Computed values

gaseous Te(OiPr)2, name: diisopropoxotellurium by ωB97M-V without VV10//ωB97X-D3(BJ) (remark: not checked against measurements) → mean static electronic polarizability 18.6 Å³
CH₃OH* → CH₂OH* + H* on Mo(321) already carrying 9.0 × 10¹⁴ CO/cm², periodic surface cell of 1.11 square nanometres by harmonic transition-state theory on RPBE//rev-vdW-DF2 (remark: the layer rearranges into a higher form than its reference, and a lower one may exist; the layer has a lower arrangement that the search missed; the search may have missed a lower arrangement of the layer) → log10 of the backward rate constant in s⁻¹ (300 °C, per site at unit coverages) 2.7
third transition state for cleavage of the In–O bond in the In₂O₃ cluster model InF₂(H₂O)-OIn(OH)₂(H₂O) by HF₂⁻ in aqueous solution, 3 further explicit waters, etchant at 1 mol/L, a path on which the metal first binds the new group; at this point: 2 H transfers by ωB97M-V/SMD//B3LYP-D4 → In-O Wiberg bond order (bond to the leaving group) 0.27, intrinsic atomic orbital charge on the central In 1.63 e, intrinsic atomic orbital charge on the leaving O -0.78 e
AlH3I adsorbed on Al/Cu-terminated η2-CuAl(001) (axes b < c < a) by rev-vdW-DF2 → shortest bond from adsorbate Al to surface Cu 2.61 Å, shortest bond from adsorbate Al to surface Al 2.70 Å, shortest bond from adsorbate H to surface Al 1.69 Å, longest Al-H bond length within the adsorbate 1.83 Å, Al-I bond length within the adsorbate 2.53 Å
Al₃Ni₂ (P3̄m1), boron trapped by the nickel vacancy, B adjacent to 8 Al and 3 Ni, including the cost of creating the vacancy, B₂H₆ as B source with H₂ as by-product, elemental reservoir for the removed Ni by PBEsol on rescaled r2SCAN geometries (remark: not checked against measurements) → solution energy (without zero-point energy) 2.56 eV, solution energy (with zero-point energy from r2SCAN) 2.18 eV
[GeCl(OH)(H₂O)₂](aq), seesaw-shaped, spin multiplicity 1 by ωB97M-V/SMD//B3LYP-D4 with no outer waters → HOMO energy -9.023 eV, LUMO energy (may be a diffuse state) 0.881 eV, continuum solvation energy -95.3 kJ/mol, dipole moment 7.85 D
fluorinated wurtzite ZnO(10-10), with 11.9 F per nm², Cl atom (in Cl3Si; bonded to Si; one of 3 alike) of reacted SiCl4 (split into Cl3Si (on O) and Cl (on Zn)), coverage 0.75 per nm² by r2SCAN ΔSCF on r2SCAN+rVV10 geometries (remark: not checked against measurements; the surface is metastable, as it has a lower form; other products may be lower) → core-level Cl 2p3/2 binding-energy shift (relative to Cl bonded to Si in gaseous SiCl4) 0.05 eV, initial-state part of the Cl 2p3/2 shift (relative to Cl bonded to Si in gaseous SiCl4) 1.24 eV, final-state (screening) part of the Cl 2p3/2 shift (relative to Cl bonded to Si in gaseous SiCl4) -1.19 eV
β-Si3N4(0001) with 6.0 NH2 and 6.0 NH per nm², N atom (in a molecule with no bond to the surface; bonded to C and Ta) of intact adsorbed Ta(NtBu)(NEt2)3, coverage 0.67 per nm² by PBEsol ΔSCF on r2SCAN+rVV10 geometries (remark: not checked against measurements) → core-level N 1s binding-energy shift (relative to N bonded to C and Ta in gaseous Ta(NtBu)(NEt2)3) -0.73 eV